Calculations on rhombohedral CsPF6 (R-3m) with r²SCAN+rVV10 yield a net spin moment of 0.00 μB per atom.
With r2SCAN, we obtain for tetragonal Zn2PbSb2 (I4cm) a volume per atom of 25.9 Å³/atom.
Calculations on monoclinic RbTl3(CO3)Cl2 (Pm) with r²SCAN+rVV10 yield a heat of formation of -1.42 eV atom⁻¹.
With r²SCAN+U, we obtain for tetragonal MgMnF4 (I41md) a maximum on-site magnetic moment of 4.22 μB, a magnetization of 0.00 T and an energy of the lowest non-ferromagnetic order relative to the ferromagnetic state of -9 meV per magnetic atom.
With r2SCAN, we obtain for hexagonal Ba3Ni4O12 (P-6m2) a heat of formation of -1.55 eV atom⁻¹.
Calculations on triclinic NbBe2H9 (P1) with HSE06 yield a computed E_g of 3.52 eV.
With r2SCAN, we obtain for hexagonal Pd5Tl (P-62m) a D_calc of 12.75 g/cm3, a decomposition energy ΔE_d (compound minus competing phases) of 14 meV/atom, an energy of cohesion of 3.91 eV atom⁻¹ and a density of states at the Fermi level of 0.74 per eV per atom.
With r2SCAN, we obtain for cubic ZrPtCuIn (F-43m) a net spin moment of 0.00 μB per atom.